the aqueous cleavage of the Hf-N bond of Hf(OH)3-NH2 (a cluster model of the oxidised surface of a nitride of Hf) by acid hydrolysis with H3O⁺, 3 further explicit waters, etchant at 1 mol/L, hydrolysis by ωB97M-V/SMD//B3LYP-D4 (remark: this method missed its lab check; the change with temperature is unreliable; the metal has fewer neighbors than in many solids, so may react far more easily than its film; the metal may hold too few waters; ωB97M-V's barriers on metals are below measured ones) -> activation free energy at 80 °C (largest rise from the reactants or any earlier minimum) 43.3 kJ/mol, lg(k/s⁻¹) per bond from Eyring theory at 80 °C and c(etchant) = 1 mol/L 6.5, activation free energy at 160 °C (largest rise from the reactants or any earlier minimum) 44.0 kJ/mol, lg(k/s⁻¹) per bond from Eyring theory at 160 °C and c(etchant) = 1 mol/L 7.7
aqueous cleavage of the Si-O bond of Si(CH2Cl)(CH3)2-OSiH3 (a cluster model of a silylated oxide or low-k film) by HF, microsolvated by 3 extra waters, 1 mol/L etchant, associative route by ωB97M-V/SMD//B3LYP-D4 (remark: this method missed its lab check; the change with temperature is unreliable) -> activation free energy at 80 °C (largest rise from the reactants or any earlier minimum) 110.4 kJ/mol, lg(k/s⁻¹) per bond from Eyring theory at 80 °C and c(etchant) = 1 mol/L -3.5
F⁻-induced Ge-Ge bond breaking in GeH2(GeH3)-GeH3 (a germanium cluster model) in water, without additional explicit water molecules, etchant 1 mol L⁻¹, direct path (no adduct) by ωB97M-V/SMD//B3LYP-D4 (remark: this method missed its lab check; the change with temperature is unreliable; rough, as its top isn't a saddle; with so few waters the barrier may be far off; ωB97M-V's barriers for Ge and SiGe are far above those from measured etch rates) -> activation free energy at 80 °C (largest rise from the reactants or any earlier minimum) 62.9 kJ/mol, lg(k/s⁻¹) per bond from Eyring theory at 80 °C and c(etchant) = 1 mol/L 3.6
Si–Si bond cleavage in the silicon cluster model Si(SiH3)F2-SiH3 by aqueous HO2⁻ with the O–O bond left intact, microsolvated by 3 extra waters, 1 mol/L etchant, associative route by ωB97M-V/SMD//B3LYP-D4 (remark: this method missed its lab check; the change with temperature is unreliable; another of the molecules may react from a side branch more easily) -> activation free energy at 80 °C (largest rise from the reactants or any earlier minimum) 61.0 kJ/mol, lg(k/s⁻¹) per bond from Eyring theory at 80 °C and c(etchant) = 1 mol/L 3.8
aqueous HF2⁻ etching of the Si-O bond of Si(CH3)2-O in the ring cluster Si(CH3)2O(SiH2O)2 (model of a low-k organosilicate dielectric), microsolvated by 3 extra waters, 1 mol/L etchant, associative route by ωB97M-V/SMD//B3LYP-D4 (remark: this method missed its lab check; the change with temperature is unreliable) -> activation free energy at 80 °C (largest rise from the reactants or any earlier minimum) 96.7 kJ/mol, lg(k/s⁻¹) per bond from Eyring theory at 80 °C and c(etchant) = 1 mol/L -1.4
Si–O cleavage reaction Si(OH)3–OGa(OH)2(H2O) + F⁻ in water (gallium silicate cluster model), microsolvated by 3 extra waters, 1 mol/L etchant, associative route by ωB97M-V/SMD//B3LYP-D4 (remark: this method missed its lab check; the change with temperature is unreliable; a lower path may exist; the metal has fewer neighbors than in many solids, so may react far more easily than its film; the metal may hold too few waters; forms with a further bridge, which can be much lower, were left out) -> activation free energy at 80 °C (largest rise from the reactants or any earlier minimum) 60.7 kJ/mol, lg(k/s⁻¹) per bond from Eyring theory at 80 °C and c(etchant) = 1 mol/L 3.9
HF-mediated scission of the Si–O bond of Si(CF3)(OH)2-OSiH3, a cluster model of a low-κ film or a silane monolayer, in water, microsolvated by 3 extra waters, 1 mol/L etchant, associative route by ωB97M-V/SMD//B3LYP-D4 (remark: this method missed its lab check; the change with temperature is unreliable) -> activation free energy at 80 °C (largest rise from the reactants or any earlier minimum) 40.0 kJ/mol, lg(k/s⁻¹) per bond from Eyring theory at 80 °C and c(etchant) = 1 mol/L 6.9
aqueous oxidation of a corner Si(OH)-Si linkage in an H-terminated 10-atom Si cluster that represents the (111) surface, by H2O2 in the presence of HCl, microsolvated by 3 additional waters, 1 M etchant with its components preassociated, oxidation via a stepwise route by ωB97M-V/SMD//B3LYP-D4 (remark: this method missed its lab check; the change with temperature is unreliable) -> activation free energy at 80 °C (largest rise from the reactants or any earlier minimum) 124.4 kJ/mol, log10 of the Eyring rate constant per bond (s⁻¹) at 80 °C and 1 M preassociated etchant -5.5
the aqueous cleavage of the Si-Cl bond of Si(SiH3)3-Cl (a cluster model of silicon after a halogen's etch) by OH⁻, 3 further explicit waters, etchant at 1 mol/L, direct path with no adduct by ωB97M-V/SMD//B3LYP-D4 (remark: this method missed its lab check; the change with temperature is unreliable) -> activation free energy at 80 °C (largest rise from the reactants or any earlier minimum) 44.7 kJ/mol, lg(k/s⁻¹) per bond from Eyring theory at 80 °C and c(etchant) = 1 mol/L 6.3
hydrolysis of the Si-Si bond in SiH2(SiH3)-SiH3 (a cluster model of silicon) in aqueous solution, without additional explicit water molecules, etchant 1 mol L⁻¹, direct path (no adduct) by ωB97M-V/SMD//B3LYP-D4 (remark: this method missed its lab check; the change with temperature is unreliable) -> activation free energy at 80 °C (largest rise from the reactants or any earlier minimum) 181.1 kJ/mol, log10(k_Eyring/s⁻¹) per bond at 80 °C in pure water -13.9, activation free energy at 160 °C (largest rise from the reactants or any earlier minimum) 188.0 kJ/mol, log10(k_Eyring/s⁻¹) per bond at 160 °C in pure water -9.7
the aqueous cleavage of the Si-N bond of Si(NH2)3-N(CH3)SiH3 (a cluster model of SiCN) by H3PO4, 3 further explicit waters, etchant at 1 mol/L, associative path by ωB97M-V/SMD//B3LYP-D4 (remark: this method missed its lab check; the change with temperature is unreliable; probably overstates the barrier, as another protonated group would leave first; ωB97M-V's Si-N barriers are far below those from measured etch rates) -> overall free-energy barrier ΔG‡ (80 °C, largest climb from the reactants or any earlier minimum, even an off-pathway one) 63.3 kJ/mol, lg(k/s⁻¹) per bond from Eyring theory at 80 °C and c(etchant) = 1 mol/L 3.5, overall free-energy barrier ΔG‡ (160 °C, largest climb from the reactants or any earlier minimum, even an off-pathway one) 65.0 kJ/mol, lg(k/s⁻¹) per bond from Eyring theory at 160 °C and c(etchant) = 1 mol/L 5.1
aqueous-phase reaction of OH⁻ with Si(SiH3)(OH)2-SiH3 (Si cluster model) that breaks the Si-Si bond, microsolvated by 4 extra waters, 1 mol/L etchant, associative route by ωB97M-V/SMD//B3LYP-D4 (remark: this method missed its lab check; the change with temperature is unreliable) -> activation free energy at 80 °C (largest rise from the reactants or any earlier minimum) 54.7 kJ/mol, lg(k/s⁻¹) per bond from Eyring theory at 80 °C and c(etchant) = 1 mol/L 4.8
Si–O cleavage reaction Si(CH3)(OH)2–OSi(OH)3 + F⁻ + NH4⁺ in water (cluster model of low-k OSG), explicit solvation by 3 extra waters, 1 molar etchant in preassociated form, associative channel by ωB97M-V/SMD//B3LYP-D4 (remark: this method missed its lab check; the change with temperature is unreliable) -> activation free energy at 80 °C (largest rise from the reactants or any earlier minimum) 70.9 kJ/mol, log10 of the Eyring rate constant per bond (s⁻¹) at 80 °C and 1 M preassociated etchant 2.4
neutral Si–N hydrolysis of Si(NH2)2(OH)-NHSiH3 (Si3N4 cluster model) in water, 1 extra explicit H2O, pure water with no added etchant, stepwise via adduct by ωB97M-V/SMD//B3LYP-D4 (remark: this method missed its lab check; the change with temperature is unreliable; ωB97M-V's Si-N barriers are far below those from measured etch rates) -> activation free energy at 80 °C (largest rise from the reactants or any earlier minimum) 83.2 kJ/mol, log10(k_Eyring/s⁻¹) per bond at 80 °C in pure water 0.6, activation free energy at 160 °C (largest rise from the reactants or any earlier minimum) 96.8 kJ/mol, log10(k_Eyring/s⁻¹) per bond at 160 °C in pure water 1.3
aqueous-phase Si–Cl bond breaking induced by the HF2⁻ ion in Si(SiH3)3–Cl (model cluster for halogen-etched silicon), microsolvated by 2 extra waters, 1 mol/L etchant, associative route by ωB97M-V/SMD//B3LYP-D4 (remark: this method missed its lab check; the change with temperature is unreliable; rough, as its top isn't a saddle) -> activation free energy at 80 °C (largest rise from the reactants or any earlier minimum) 23.8 kJ/mol, lg(k/s⁻¹) per bond from Eyring theory at 80 °C and c(etchant) = 1 mol/L 9.3
Si-H cleavage by HF(aq) in SiH2(OH)-H, microsolvated by 3 extra waters, 1 mol/L etchant, associative route by ωB97M-V/SMD//B3LYP-D4 (remark: this method missed its lab check; the change with temperature is unreliable) -> activation free energy at 80 °C (largest rise from the reactants or any earlier minimum) 72.3 kJ/mol, lg(k/s⁻¹) per bond from Eyring theory at 80 °C and c(etchant) = 1 mol/L 2.2
cleavage of the Si-H bond of SiH(CH3)2-H (a cluster model of hydrogen-rich SiC or SiCO) by OH⁻ in aqueous solution, microsolvated by 3 extra waters, 1 mol/L etchant, associative route by ωB97M-V/SMD//B3LYP-D4 (remark: this method missed its lab check; the change with temperature is unreliable) -> activation free energy at 80 °C (largest rise from the reactants or any earlier minimum) 85.3 kJ/mol, lg(k/s⁻¹) per bond from Eyring theory at 80 °C and c(etchant) = 1 mol/L 0.2
Si-N bond breaking in silicon nitride (modeled by the cluster Si(NH2)3-N(SiH3)2) by an aqueous etchant of HF plus H3PO4, explicit solvation by 3 extra waters, 1 molar etchant in preassociated form, associative channel by ωB97M-V/SMD//B3LYP-D4 (remark: this method missed its lab check; the change with temperature is unreliable; probably overstates the barrier, as another protonated group would leave first; rough, as its top isn't a saddle; ωB97M-V's Si-N barriers are far below those from measured etch rates) -> activation free energy at 80 °C (largest rise from the reactants or any earlier minimum) 120.8 kJ/mol, activation free energy at 160 °C (largest rise from the reactants or any earlier minimum) 122.6 kJ/mol
Si-N bond breaking in silicon nitride (modeled by the cluster Si(NH2)(OH)2-NH2) by an aqueous etchant of HF plus HCl, explicit solvation by 3 extra waters, 1 molar etchant in preassociated form, associative channel by ωB97M-V/SMD//B3LYP-D4 (remark: this method missed its lab check; the change with temperature is unreliable; ωB97M-V's Si-N barriers are far below those from measured etch rates) -> activation free energy at 80 °C (largest rise from the reactants or any earlier minimum) 40.0 kJ/mol, log10 of the Eyring rate constant per bond (s⁻¹) at 80 °C and 1 M preassociated etchant 6.9
Si(OSiH3)2(OH)–CH3 + H3PO4 (aqueous Si–C cleavage, low-k organosilicate cluster model), microsolvated by 3 additional H2O, c(etchant) = 1 mol/L, direct path without an adduct by ωB97M-V/SMD//B3LYP-D4 (remark: this method missed its lab check; the change with temperature is unreliable) -> activation free energy at 80 °C (largest rise from the reactants or any earlier minimum) 203.0 kJ/mol, lg(k/s⁻¹) per bond from Eyring theory at 80 °C and c(etchant) = 1 mol/L -17.2, activation free energy at 160 °C (largest rise from the reactants or any earlier minimum) 222.0 kJ/mol, lg(k/s⁻¹) per bond from Eyring theory at 160 °C and c(etchant) = 1 mol/L -13.8
the aqueous cleavage of the Si-N bond of Si(NHSiH3)(OH)2-NHSiH3 (a cluster model of silicon nitride) by HF2⁻ with NH4⁺, 3 further explicit waters, etchant at 1 mol/L, its parts already together, associative path by ωB97M-V/SMD//B3LYP-D4 (remark: this method missed its lab check; the change with temperature is unreliable; ωB97M-V's Si-N barriers are far below those from measured etch rates) -> activation free energy at 80 °C (largest rise from the reactants or any earlier minimum) 60.5 kJ/mol, log10 of the Eyring rate constant per bond (s⁻¹) at 80 °C and 1 M preassociated etchant 3.9
the aqueous cleavage of the Si-Si bond of SiH3-SiH3 (a cluster model of silicon) by OH⁻, 6 further explicit waters, etchant at 1 mol/L, associative path by ωB97M-V/SMD//B3LYP-D4 (remark: this method missed its lab check; the change with temperature is unreliable) -> activation free energy at 80 °C (largest rise from the reactants or any earlier minimum) 56.9 kJ/mol, lg(k/s⁻¹) per bond from Eyring theory at 80 °C and c(etchant) = 1 mol/L 4.5
Si-H bond cleavage of cluster SiH(GeH3)2-H (SiGe model) by F⁻(aq) with NH4⁺(aq), explicit solvation by 3 extra waters, 1 molar etchant in preassociated form, associative channel by ωB97M-V/SMD//B3LYP-D4 (remark: this method missed its lab check; the change with temperature is unreliable) -> activation free energy at 80 °C (largest rise from the reactants or any earlier minimum) 107.6 kJ/mol, log10 of the Eyring rate constant per bond (s⁻¹) at 80 °C and 1 M preassociated etchant -3.1
aqueous cleavage of the Si-H bond of Si-H at a corner of a ten-atom cage cut from silicon and capped with H, as on a (111) face (a cluster model of silicon) by water (helped by H3PO4), microsolvated by 3 extra waters, 1 mol/L etchant, associative route by ωB97M-V/SMD//B3LYP-D4 (remark: this method missed its lab check; the change with temperature is unreliable) -> activation free energy at 80 °C (largest rise from the reactants or any earlier minimum) 173.7 kJ/mol, lg(k/s⁻¹) per bond from Eyring theory at 80 °C and c(etchant) = 1 mol/L -12.8, activation free energy at 160 °C (largest rise from the reactants or any earlier minimum) 191.2 kJ/mol, lg(k/s⁻¹) per bond from Eyring theory at 160 °C and c(etchant) = 1 mol/L -10.1